Compound; Symmetry; Method; Result
Pt5InGe; P4/mmm, #123; r2SCAN; density of states at the Fermi energy including spin-orbit interaction 0.44 per eV per atom
HfZrCu2Si4; P4mm, #99; r2SCAN; "density of states at the Fermi energy including spin-orbit interaction 0.35 per eV per atom; E_coh (SOC) 5.26 eV per atom"
Sc5NiTe2; Pbam; r2SCAN; density of states at the Fermi energy including spin-orbit interaction 0.83 per eV per atom
SrCuPuO5; C2/c, #15; r2SCAN; density of states at the Fermi energy including spin-orbit interaction 0.08 per eV per atom
Ca2AuGeSi2; Fmmm, #69; r2SCAN; density of states at the Fermi energy including spin-orbit interaction 0.12 per eV per atom
Sr2AgSn; Fm-3m, #225; r2SCAN; density of states at the Fermi energy including spin-orbit interaction 0.61 per eV per atom
La6AlTe5; C2/m; r2SCAN+rVV10; density of states at the Fermi energy including spin-orbit interaction 0.50 per eV per atom
Y3Pt3Al8; C2/m, #12; r2SCAN; "density of states at the Fermi energy including spin-orbit interaction 0.32 per eV per atom; E_coh (SOC) 4.94 eV per atom"
Mg5AgAu4; P4/mmm; r2SCAN; density of states at the Fermi energy including spin-orbit interaction 0.28 per eV per atom
Ta5Mn4Fe; P4/mmm, #123; r2SCAN; "density of states at the Fermi energy including spin-orbit interaction 0.43 per eV per atom; E_coh (SOC) 5.63 eV per atom"
Hf3MnNi12; P4/mmm, #123; r2SCAN; "density of states at the Fermi energy including spin-orbit interaction 0.28 per eV per atom; E_coh (SOC) 5.15 eV per atom"
Ti4C2BiSb; P-6m2, #187; r2SCAN; density of states at the Fermi energy including spin-orbit interaction 0.70 per eV per atom
Ti2CuAu; Pmma; r2SCAN; density of states at the Fermi energy including spin-orbit interaction 0.50 per eV per atom
HfGe; P63/mmc; r2SCAN; density of states at the Fermi energy including spin-orbit interaction 0.09 per eV per atom
CoCuSb2; P-3m1, #164; r2SCAN; density of states at the Fermi energy including spin-orbit interaction 0.64 per eV per atom
La2MnPt3Ge4; P-4m2, #115; r2SCAN; density of states at the Fermi energy including spin-orbit interaction 0.43 per eV per atom
PdAu3In; Cmcm, #63; r2SCAN; density of states at the Fermi energy including spin-orbit interaction 0.29 per eV per atom
Ba2Au7Ga; P-4m2, #115; r2SCAN; density of states at the Fermi energy including spin-orbit interaction 0.32 per eV per atom
IrCu3; P4/nmm, #129; r2SCAN; "density of states at the Fermi energy including spin-orbit interaction 0.40 per eV per atom; E_coh (SOC) 4.48 eV per atom"
Cu5Au4; I4/mmm; r2SCAN; density of states at the Fermi energy including spin-orbit interaction 0.27 per eV per atom
La4P2TeS; P2/m, #10; r2SCAN+rVV10; density of states at the Fermi energy including spin-orbit interaction 0.41 per eV per atom
Ba2YMg2Bi4; C2/m, #12; r2SCAN+rVV10; density of states at the Fermi energy including spin-orbit interaction 0.18 per eV per atom
Mg2Hf2Ir3; R-3m, #166; r2SCAN; "density of states at the Fermi energy including spin-orbit interaction 0.54 per eV per atom; E_coh (SOC) 5.70 eV per atom"
RhTe; P21/c, #14; r2SCAN; density of states at the Fermi energy including spin-orbit interaction 0.47 per eV per atom
ScAuZnAl; F-43m; r2SCAN; density of states at the Fermi energy including spin-orbit interaction 0.27 per eV per atom
Pd2Pt8Al; Immm; r2SCAN; density of states at the Fermi energy including spin-orbit interaction 0.84 per eV per atom
La8Bi5Te; I-4, #82; r2SCAN+rVV10; density of states at the Fermi energy including spin-orbit interaction 0.97 per eV per atom
YAu8Al4; I4/mmm, #139; r2SCAN; density of states at the Fermi energy including spin-orbit interaction 0.35 per eV per atom
CdPtRh2O6; Cmmm, #65; r2SCAN; density of states at the Fermi energy including spin-orbit interaction 0.41 per eV per atom
MgPd4Au3; I4/mmm, #139; r2SCAN; density of states at the Fermi energy including spin-orbit interaction 0.36 per eV per atom
Y2Au3Al5; Ibam, #72; r2SCAN; density of states at the Fermi energy including spin-orbit interaction 0.35 per eV per atom
BaAg2Bi2; P4/nmm; r2SCAN+rVV10; density of states at the Fermi energy including spin-orbit interaction 0.31 per eV per atom